First-principles data

Calculations on detachment of acac from BH in BHOC(CH₃)(CHC(CH₃)(O))* on Mo(321), with both fragments remaining adsorbed (acac: acetylacetonate) with RPBE//rev-vdW-DF2 yield a reaction barrier measured from the adsorbed reactant of 0.42 eV.

Calculations on the decomposition of the NO adsorbate to N and O adatoms on ruthenium (101̄5) with r2SCAN+rVV10//rev-vdW-DF2 (remark: the same calculation in rev-vdW-DF2 missed its lab check) yield a reaction barrier measured from the adsorbed reactant of 0.05 eV.